Calculated properties

B3LYP-D4/C-PCM run on HF-induced Ge-Ge bond breaking in GeH2(OH)-GeH3 (a germanium cluster model) in water, microsolvated by 3 extra waters, 1 mol/L etchant, associative route (remark: this method missed its lab check; ωB97M-V's barriers for Ge and SiGe are far above those from measured etch rates) finished: rise in G at 25 °C evaluated between the same two points as the ωB97M-V barrier = 149.2 kJ/mol